tetragonal Ba2ZrTiO6 in P4mm, 6 GPa
functional: DFT-PBEsol
enthalpy relative to the Pmm2 structure: -10.67 meV/atom